Computed values

1. Co substituting for Al at the Σ3 (112)[1-10] symmetric tilt grain boundary in CsCl-type IrAl, one solute atom per 0.88 nm²: RPBE (remark: not checked against measurements) segregation energy from a substitutional site in bulk IrAl (negative if bound) (most stable site) -0.13 eV